At the r2SCAN level, Ba₄Nb₂O₉ [P-3m1] shows a compression modulus of 85 GPa.